First-principles data

* aqueous [Fe(NO3)2(H2O)4]⁺, octahedral, sextet, ligand bound by 2 O; ligand, in any protonation state: nitrate: ωB97M-V/SMD//B3LYP-D4 with no outer waters lowest Wiberg bond order from Fe to the ligand's O 0.32, highest Wiberg bond order from Fe to the ligand's O 0.33, lowest Wiberg bond order from Fe to water 0.23, highest Wiberg bond order from Fe to water 0.27